When InAlWO6 (P-31c) (under biaxial strain of +3% in the (0001) plane, other dimensions fixed) is calculated with hybrid DFT (HSE06), the theoretical band gap is 3.8 eV.

We ran DFT-PBEsol on BaSiP2O8 (C2/m) (under an applied pressure of 1.5 GPa) and found that its static dielectric constant is 8.

We ran optPBE-vdW on Ir2NiPt2 (R-3m) and found that its density of states within about 0.2 eV of the Fermi level is 1.503 states/eV per atom, its spin polarisation near the Fermi level is -20.07 % and its largest spin moment on one atom is 0.466 μB.

When In3CrNi2O6 (C2/m) is calculated with r2SCAN+rVV10, the theoretical band gap is 0.0 eV.